Computed values

We ran DFT (PBEsol) on the InNi2Y(11-20) surface [R-3m] (6.6 Å thick film) and found that its surface energy is 1.51 J/m2. We ran r2SCAN meta-GGA on Hf substituting for Zr (Hf(Zr)) (5-fold site) in N3Zr4 [P-1] (site fraction 1/16) and found that its lattice constant a is 3.256 Å, its lattice constant b is 5.611 Å, its lattice constant c is 5.627 Å, its mean distance from the doped site to its 5 nearest neighbours is 2.249 Å and its change in volume per atom is -0.301 %. We ran rSCAN on BrF2NaSn [P2_1/m] (remark: doubtful: it includes the strain energy of another functional's geometry) and found that its energy of formation is -2.21 eV/atom. We ran HSE12 on the ordered Mg0.5Zn0.5S(11-20) surface [P3m1] (9.7 Å thick film) and found that its computed smallest direct gap is 4.379 eV. When As substituting for S in NaLiH2S2 [C2] (1 in 8) is calculated with r2SCAN meta-GGA (remark: doubtful: the result may have an error that comes from the set-up or the analysis), the largest spin moment on one atom is 0.101 μB. We ran r2SCAN+SOC on Ca substituting for Yb (Ca(Yb)) in Cu4PdYb [F-43m] (site fraction 1/4) and found that its substitution energy is 0.64 eV. We ran HSE06 hybrid DFT on a neutral P vacancy defect (Vac(P)) (site 2 of 2) in As3In8N3P2 [Pm] (32-atom simulation cell) (remark: doubtful) and found that its net spin moment of the cell is 0.500 μB and its largest spin moment on one atom is 0.059 μB. We ran DFT (PBEsol) on a neutral Pb-on-Se antisite (site 4 of 4) in MgPb2Se3 [P-3m1] (48-atom cell, from the pure elements) (remark: doubtful) and found that its defect formation energy is 3.63 eV. When the (100) surface of AuTlS2 [P4/mbm] (3.7 Å film) is calculated with HSE06 hybrid DFT, the computed smallest direct gap is 1.522 eV. We ran DFT (PBEsol) on Au3Cu7 [C2/m] and found that its elastic Debye temperature is 276.6 K. When a neutral In vacancy defect (Vac(In)) (site 5 of 6) in GaIn3S2Se2 [P3m1] (48-atom simulation cell) is calculated with r2SCAN+D3(BJ), the computed gap between filled and empty levels is 0.000 eV. We ran EAM (force field) on the Pt4W(110) surface [I4/m] (4.4 Å thick film) and found that its surface energy is 2.34 J/m2.